Computed values

* excess Ru atom in non-crystalline Y2Si2O7, charge q = +4, E_F − E_VBM = E_g/2, mean of the per-cell minimum-energy sites: DFT-r2SCAN (remark: not checked against measurements; a learned potential made the glass) solution energy relative to bulk Ru 5.97 eV, dissolution energy with respect to a free Ru atom -0.31 eV
* hydrogen-free a-SiOC containing 9 at.% carbon (Si42C10O64 cell), one HCl molecule, at the minimum-energy site of one simulation cell, centre 3.16 Å from the closest atom of the guest-free glass, closest contact H···O = 1.96 Å: rev-vdW-DF2 on r2SCAN+rVV10 geometries (remark: not checked against measurements; the glass is a bond-switching model; for the intact gas, which may also react with the glass) insertion energy (from the gas phase, negative when bound) -0.41 eV
* Pca2₁ Hf0.5Zr0.5O2 with 6.25% Gd on cation sites, compensated by vacancies on 1.56% of O sites, -3% biaxial strain relative to the polar phase's (001) plane, lowest-energy orientation for this phase, one Hf15Zr15Gd2O63 SQS cell: DFT (LDA) (remark: not checked against measurements) shortest cell edge in the pseudocubic setting 4.865 Å, intermediate pseudo-cubic cell parameter 5.056 Å, largest pseudocubic lattice parameter 5.277 Å
* metal-insulator-metal stack (amorphous HfO2, TiN(001) electrodes, O excess of 5.2 atoms/nm²), model's 4 O atoms bonded to two Hf in the amorphous HfO2 in a stack: PBEsol on r2SCAN geometries (remark: atoms' shifts narrowly missed their lab check; one small model of the interface; the stack has a lower, rebuilt form; the shift's zero is unsure by a few tenths of an eV) average initial-state O 1s core-level shift relative to the mean line in amorphous HfO2 3 to 5.5 Å from the metal -0.52 eV, min. initial-state O 1s BE shift vs. the mean BE in a-HfO2, 3–5.5 Å from the metal -0.71 eV, maximum initial-state O 1s binding energy minus the mean value in the amorphous HfO2 layer 3–5.5 Å from the metal -0.42 eV
* the reaction Al(CH3CH(CH3)O)(N(CH3)2)2* → Al(N(CH3)2)2* + CH3CH(CH3)O* on Al-terminated γ-TiAl(110): optB88-vdW//rev-vdW-DF2 (remark: the same calculation in rev-vdW-DF2 missed its lab check) E_a from the adsorbed reactant 0.75 eV, transition-state energy relative to the gas-phase reactant -2.43 eV
* gas-phase electron-impact dissociative ionization CCl2BrI + e⁻ → Cl⁺ + CClBrI + 2e⁻: B2GP-PLYP-D3(BJ)//ωB97X-D3(BJ) (remark: this method's mean absolute error is over its lab check's limit) reaction threshold energy from thermochemistry at 0 K 15.69 eV
* the gas-phase ion-pair formation e⁻ + TeH(iPr) → TeH⁻ + iPr⁺ + e⁻: CCSD(T)//ωB97X-D3(BJ) (remark: not checked against measurements) reaction threshold energy from thermochemistry at 0 K 7.48 eV
* Mo-Al compound Mo3Al (Pm-3n), self-supporting film (orientation (100), thickness 0.43 nm), 3-layer slab, Al/Mo-terminated on both sides: PBEsol on rescaled r2SCAN geometries (remark: this method missed its lab check on elements' work functions) Φ 4.67 eV